DFT results

- C12H6Se6 in C2/c, at 6 GPa: r2SCAN+D3(BJ) lowest optical phonon frequency at Γ (imaginary shown as negative) 55.38 cm^-1
- TiSn3S6Se2 in R-3m, #166: DFT-r2SCAN formation energy -0.68 eV per atom
- NaCuMnSe2 in Cm: DFT-PBEsol magnetic moment per atom 0.00 μ_B/atom
- InGaAl4As4P2 in Cm, #8, cell parameters taken from InGaAl4Sb4P2: DFT-PBEsol (remark: doubtful: the gap is so narrow that the bands may be inverted) electron band mass 0.03 m₀
- Zn4SeTe2S in Cm, #8, uniaxial strain ε = +1.6% along [001]: GLLB-SC hole conductivity effective mass (directional harmonic mean) 0.302 m₀
- Cd8Al in I4/mmm, #139: DFT-PBEsol (remark: without LO-TO splitting) highest optical phonon frequency at Γ 160 cm^-1
- Cs3NiO2 in P42/mnm, #136: SevenNet-0 (machine-learned potential) elastic stiffness constant C44 9.12 GPa, Poisson's ratio (Hill) 0.267, polycrystalline longitudinal elastic wave velocity vl 2.588 km s⁻¹, vt (polycrystal) 1.459 km s⁻¹, Debye characteristic temperature from elastic data 156.1 K
- Si5S6 in C2/m, #12: DFT-r2SCAN unit cell dimension a 6.232 Å, unit cell dimension b 10.73 Å, length of lattice vector c 6.262 Å, ρ 2.776 g/cc, lattice angle β of the conventional cell 108.1 °
- U2NBiSe2 in P-4m2, #115: rVV10 DOS within ~0.2 eV of EF 1.347 states/eV per atom, spin polarization around the Fermi energy 78.99 %, maximum spin magnetic moment on a single atom 2.346 Bohr magnetons
- Sn6H16O4P2 in P-1, #2, (100)-plane biaxial strain: +1.5%: HSE06+D3 calculated min. direct gap 3.610 eV, hole conductivity effective mass (directional harmonic mean) 1.347 m₀, elastic strain energy 0.328 meV atom⁻¹, half-trace of the in-plane stress tensor (compression negative) 0.319 GPa
- Ba2CoPO6 in Fm-3m, #225, cell parameters taken from Sr2CoPO6: PBEsol+DMFT largest long-lived d-shell local moment in the paramagnetic state 3.725 Bohr magnetons, largest equal-time local magnetic moment of any d shell 3.756 Bohr magnetons
- Fe2Ni3Cu in P4/mmm, +0.75% biaxial strain in the (110) plane: DFT-r2SCAN magnetic moment per atom 1.23 μ_B/atom
- RbCuSe in P63/mmc, #194: DFT-HSE06 calculated min. direct gap 1.300 eV, median energy of optical transitions 5.550 eV
- Ba2Rh2Zn in C2/c, #15: DFT-r2SCAN volume 24.6 Å³/atom
- K3Ba6SbP2O3 in C2/m, #12: DFT-PBEsol volume 28.1 Å³/atom
- MgPb3Se2Te2 in Cmmm, #65: BEEF-vdW (remark: doubtful) electron band mass 0.25 m₀
- AgIr2Cu21 in P2/m, #10: DFT-r2SCAN volume 12.0 Å³/atom
- YAg5Al2 in I4/mmm: DFT-r2SCAN DOS within ~0.2 eV of EF 0.311 states/eV per atom
- ZrNbCAs in P-3m1, #164: DFT (LDA) DOS within ~0.4 eV of EF 0.377 states/eV per atom
- monoclinic aluminum orthoniobate in C2/m, #12, uniaxial strain ε = +1.5% along [010]: DFT-PBEsol elastic strain energy 2.219 meV atom⁻¹, uniaxial tensile stress (negative in compression) 4.029 GPa
- LaY2O4 in Cmcm, #63: DFT-r2SCAN volume 14.8 Å³/atom
- In2AlP3 in Imm2, #44: AM05 electron band mass 0.11 m₀
- YLuAl2O6 in P-3m1, #164, uniaxial strain ε = +2% along [1-100]: WC calculated min. direct gap 3.823 eV
- MoPt in Pmma: DFT-r2SCAN d_max from Pt to its first coordination shell 2.832 Å